First-principles data

According to r2SCAN meta-GGA, a perovskite CaNiH₃(210) slab (no spin) has a work function of 2.6 eV.
At the r2SCAN meta-GGA level, the (110) surface of LuHfPt2Sn2 [I-42d] shows a work function of 4.2 eV.
According to r2SCAN meta-GGA, a (111)-oriented surface of MoSi₂ (molybdenum disilicide) [Cccm] has a work function of 4.6 eV. When MoSi2 (I4/mmm) is measured, the work function is 4.73 eV.
At the r2SCAN meta-GGA level, the (120) surface of Co7ZnB4 [Amm2] shows a work function of 4.7 eV.
According to r2SCAN meta-GGA, a TiW₃(0001) slab [R3̄m] has a work function of 3.8 eV.
According to r2SCAN meta-GGA, a TaW₂B(023) slab [Cmcm] has a work function of 4.8 eV.
According to r2SCAN meta-GGA, a RbAg₃Au₂(112̄0) slab [P6/mmm] has a work function of 3.5 eV.
At the r2SCAN meta-GGA level, a (102)-oriented surface of Co₃P (tricobalt phosphide) [P4/nmm] shows a work function of 4.3 eV.